Computed values

Task: estimate the r²SCAN result for an O atom (bonded to 2 In and 1 Ga; 3.76 Å from the defect) at interstitial H (charge -1; as a hydroxyl; nearest metals In at 2.6 Å, Zn at 2.6 Å, Ga at 2.7 Å, Ga at 2.8 Å and In at 3.0 Å) in amorphous InGaZnO4 (remark: not checked against measurements; a learned potential made the glass; metals trap two of the electrons, and in HSE06 such forms are almost never as stable as charge +1; includes a lasting rearrangement of the glass; without the cell's charged background, about 0.2 eV higher per unit of positive charge; with the core hole its sign may differ).
Answer: O 1s XPS binding energy shift (initial-state approximation) referenced to the mean of all O sites in the defect-free film -0.46 eV and initial-state O 1s core-level binding energy shift relative to the same atom in the defect-free structure 0.07 eV